formula	space group	system	method	result
body-centered cubic vanadium	-	+1.5% strain applied along the [001] axis	DFT (r2SCAN)	basal-plane resistivity scaling figure of merit (ρ0λ) 3.521 10⁻¹⁶ Ω m²; out-of-plane (c-axis) ρλ product 3.560 10⁻¹⁶ Ω m²; ΔE vs. the undeformed cell 1.295 meV per atom; stress along the uniaxial loading direction (positive for tension) 2.241 GPa
hcp calcium	-	initial structure: hcp	DFT (r2SCAN)	basal-plane resistivity scaling figure of merit (ρ0λ) 18.29 10⁻¹⁶ Ω m²; out-of-plane (c-axis) ρλ product 14.35 10⁻¹⁶ Ω m²; structural energy difference ΔE relative to the fcc phase 6.47 meV per atom
Ag (elemental silver)	-	(001)-plane biaxial strain: +0.75%	DFT (PBEsol)	basal-plane resistivity scaling figure of merit (ρ0λ) 8.363 10⁻¹⁶ Ω m²; out-of-plane (c-axis) ρλ product 8.380 10⁻¹⁶ Ω m²; ΔE vs. the undeformed cell 0.019 meV per atom; average of the two in-plane principal stresses (tension taken as positive) 0.476 GPa
B2 CoAl	Pm-3m	+0.8% biaxial strain in the (001) plane	DFT (PBE)	basal-plane resistivity scaling figure of merit (ρ0λ) 16.73 10⁻¹⁶ Ω m²; out-of-plane (c-axis) ρλ product 18.75 10⁻¹⁶ Ω m²; ΔE vs. the undeformed cell 1.401 meV per atom; average of the two in-plane principal stresses (tension taken as positive) 2.408 GPa
AuGa₂	Fm3̄m	+3% strain applied along the [001] axis	DFT (PBEsol)	basal-plane resistivity scaling figure of merit (ρ0λ) 10.71 10⁻¹⁶ Ω m²; out-of-plane (c-axis) ρλ product 9.293 10⁻¹⁶ Ω m²; ΔE vs. the undeformed cell 2.455 meV per atom; stress along the uniaxial loading direction (positive for tension) 1.419 GPa
VNbN₂	P6̄m2	cell parameters taken from HfNbN₂	DFT (r2SCAN)	basal-plane resistivity scaling figure of merit (ρ0λ) 23.93 10⁻¹⁶ Ω m²; out-of-plane (c-axis) ρλ product 19.50 10⁻¹⁶ Ω m²
Ca₂N (dicalcium nitride)	R3̄m	-	DFT (PBE)	basal-plane resistivity scaling figure of merit (ρ0λ) 22.13 10⁻¹⁶ Ω m²; out-of-plane (c-axis) ρλ product 268.5 10⁻¹⁶ Ω m²
rock-salt titanium monocarbide	-	(001)-plane biaxial strain: +2.4%	DFT (PBEsol)	basal-plane resistivity scaling figure of merit (ρ0λ) 23.60 10⁻¹⁶ Ω m²; out-of-plane (c-axis) ρλ product 25.34 10⁻¹⁶ Ω m²; ΔE vs. the undeformed cell 20.25 meV per atom; average of the two in-plane principal stresses (tension taken as positive) 13.01 GPa